Computed values

Within r2SCAN, Ir1 P1 Sr1 [P213, cubic] is found to have a per-axis rms displacement of Sr atoms from equilibrium at 0 K of 0.042 Å, a per-axis rms displacement of Ir atoms from equilibrium at 0 K of 0.031 Å and a per-axis rms displacement of P atoms from equilibrium at 0 K of 0.046 Å. C1 V3 Zr3 [Fd-3m, cubic] was studied in r2SCAN, where its per-axis rms displacement of Zr atoms from equilibrium at 0 K equals 0.036 Å, its per-axis rms displacement of V atoms from equilibrium at 0 K equals 0.047 Å and its per-axis rms displacement of C atoms from equilibrium at 0 K equals 0.056 Å. NiCu2Zn [P4/mmm] was studied in r2SCAN, where its per-axis rms displacement of Ni atoms from equilibrium at 0 K equals 0.042 Å, its per-axis rms displacement of Cu atoms from equilibrium at 0 K equals 0.041 Å and its per-axis rms displacement of Zn atoms from equilibrium at 0 K equals 0.041 Å. Within r2SCAN+rVV10, Al1 Ga1 Sb2 [I-42d, tetragonal] is found to have a per-axis rms displacement of Ga atoms from equilibrium at 0 K of 0.045 Å, a per-axis rms displacement of Al atoms from equilibrium at 0 K of 0.054 Å and a per-axis rms displacement of Sb atoms from equilibrium at 0 K of 0.039 Å. scheelite-type potassium perrhenate was studied in r2SCAN, where its per-axis rms displacement of K atoms from equilibrium at 0 K equals 0.062 Å, its per-axis rms displacement of Re atoms from equilibrium at 0 K equals 0.038 Å and its per-axis rms displacement of O atoms from equilibrium at 0 K equals 0.069 Å. full-Heusler Ni2HfSn was studied in r2SCAN, where its per-axis rms displacement of Ni atoms from equilibrium at 0 K equals 0.052 Å, its per-axis rms displacement of Hf atoms from equilibrium at 0 K equals 0.030 Å and its per-axis rms displacement of Sn atoms from equilibrium at 0 K equals 0.034 Å. Zn2SnO4 [P4122] was studied in r2SCAN, where its per-axis rms displacement of Zn atoms from equilibrium at 0 K equals 0.041 Å, its per-axis rms displacement of Sn atoms from equilibrium at 0 K equals 0.031 Å and its per-axis rms displacement of O atoms from equilibrium at 0 K equals 0.053 Å. Within r2SCAN+U, Fe8 Ga1 O16 Zn3 [Pm, monoclinic] is found to have a per-axis rms displacement of Zn atoms from equilibrium at 0 K of 0.041 Å, a per-axis rms displacement of Fe atoms from equilibrium at 0 K of 0.040 Å, a per-axis rms displacement of Ga atoms from equilibrium at 0 K of 0.036 Å and a per-axis rms displacement of O atoms from equilibrium at 0 K of 0.053 Å. Within r2SCAN, As2 O8 Sc1 Y1 [I-4m2, tetragonal] is found to have a per-axis rms displacement of Y atoms from equilibrium at 0 K of 0.033 Å, a per-axis rms displacement of Sc atoms from equilibrium at 0 K of 0.043 Å, a per-axis rms displacement of As atoms from equilibrium at 0 K of 0.033 Å and a per-axis rms displacement of O atoms from equilibrium at 0 K of 0.059 Å. La1 Mn1 O1 Sb1 [P4/nmm, tetragonal] was studied in r2SCAN, where its per-axis rms displacement of La atoms from equilibrium at 0 K equals 0.035 Å, its per-axis rms displacement of Mn atoms from equilibrium at 0 K equals 0.048 Å, its per-axis rms displacement of Sb atoms from equilibrium at 0 K equals 0.039 Å and its per-axis rms displacement of O atoms from equilibrium at 0 K equals 0.059 Å. CaCu2Ge2 [I4/mmm] was studied in r2SCAN, where its per-axis rms displacement of Ca atoms from equilibrium at 0 K equals 0.051 Å, its per-axis rms displacement of Cu atoms from equilibrium at 0 K equals 0.048 Å and its per-axis rms displacement of Ge atoms from equilibrium at 0 K equals 0.042 Å. Within r2SCAN, Sc3GaO [Cmcm] is found to have a per-axis rms displacement of Sc atoms from equilibrium at 0 K of 0.044 Å, a per-axis rms displacement of Ga atoms from equilibrium at 0 K of 0.043 Å and a per-axis rms displacement of O atoms from equilibrium at 0 K of 0.056 Å. Within r2SCAN, Cr2 Mn1 S2 Se2 [F-43m, cubic] is found to have a per-axis rms displacement of Mn atoms from equilibrium at 0 K of 0.046 Å, a per-axis rms displacement of Cr atoms from equilibrium at 0 K of 0.042 Å, a per-axis rms displacement of Se atoms from equilibrium at 0 K of 0.040 Å and a per-axis rms displacement of S atoms from equilibrium at 0 K of 0.049 Å. Within r2SCAN, Zr2RuPdSb2 [I-42d] is found to have a per-axis rms displacement of Zr atoms from equilibrium at 0 K of 0.034 Å, a per-axis rms displacement of Ru atoms from equilibrium at 0 K of 0.033 Å, a per-axis rms displacement of Pd atoms from equilibrium at 0 K of 0.035 Å and a per-axis rms displacement of Sb atoms from equilibrium at 0 K of 0.033 Å. ε-indium monoselenide was studied in r2SCAN+rVV10, where its per-axis rms displacement of In atoms from equilibrium at 0 K equals 0.043 Å and its per-axis rms displacement of Se atoms from equilibrium at 0 K equals 0.045 Å. zinc indium selenide [P-42m, tetragonal] was studied in r2SCAN+rVV10, where its per-axis rms displacement of Zn atoms from equilibrium at 0 K equals 0.050 Å, its per-axis rms displacement of In atoms from equilibrium at 0 K equals 0.042 Å and its per-axis rms displacement of Se atoms from equilibrium at 0 K equals 0.045 Å. Within r2SCAN, Sc3MgC [Pm-3m] is found to have a per-axis rms displacement of Sc atoms from equilibrium at 0 K of 0.046 Å, a per-axis rms displacement of Mg atoms from equilibrium at 0 K of 0.059 Å and a per-axis rms displacement of C atoms from equilibrium at 0 K of 0.060 Å. Within r2SCAN, sulvanite-type copper niobium selenide is found to have a per-axis rms displacement of Cu atoms from equilibrium at 0 K of 0.050 Å, a per-axis rms displacement of Nb atoms from equilibrium at 0 K of 0.034 Å and a per-axis rms displacement of Se atoms from equilibrium at 0 K of 0.042 Å. Within r2SCAN+rVV10, Ba2 P1 Sb1 Zn1 [P21/m, monoclinic] is found to have a per-axis rms displacement of Ba atoms from equilibrium at 0 K of 0.042 Å, a per-axis rms displacement of Zn atoms from equilibrium at 0 K of 0.050 Å, a per-axis rms displacement of Sb atoms from equilibrium at 0 K of 0.043 Å and a per-axis rms displacement of P atoms from equilibrium at 0 K of 0.055 Å. YPd2Ge2 [I4/mmm] was studied in r2SCAN, where its per-axis rms displacement of Y atoms from equilibrium at 0 K equals 0.042 Å, its per-axis rms displacement of Pd atoms from equilibrium at 0 K equals 0.041 Å and its per-axis rms displacement of Ge atoms from equilibrium at 0 K equals 0.041 Å. Within r2SCAN+rVV10, rhombohedral antimony triselenide [R-3m, rhombohedral] is found to have a per-axis rms displacement of Sb atoms from equilibrium at 0 K of 0.045 Å and a per-axis rms displacement of Se atoms from equilibrium at 0 K of 0.047 Å. Within r2SCAN+rVV10, Ba1 Ca1 P2 Zn1 [Cmc21, orthorhombic] is found to have a per-axis rms displacement of Ba atoms from equilibrium at 0 K of 0.040 Å, a per-axis rms displacement of Ca atoms from equilibrium at 0 K of 0.054 Å, a per-axis rms displacement of Zn atoms from equilibrium at 0 K of 0.048 Å and a per-axis rms displacement of P atoms from equilibrium at 0 K of 0.054 Å. scheelite-type YVO4 [I41/a] was studied in r2SCAN, where its per-axis rms displacement of Y atoms from equilibrium at 0 K equals 0.035 Å, its per-axis rms displacement of V atoms from equilibrium at 0 K equals 0.037 Å and its per-axis rms displacement of O atoms from equilibrium at 0 K equals 0.057 Å. Se1 Sn3 Zr5 [P63/mcm, hexagonal] was studied in r2SCAN, where its per-axis rms displacement of Zr atoms from equilibrium at 0 K equals 0.037 Å, its per-axis rms displacement of Sn atoms from equilibrium at 0 K equals 0.035 Å and its per-axis rms displacement of Se atoms from equilibrium at 0 K equals 0.038 Å.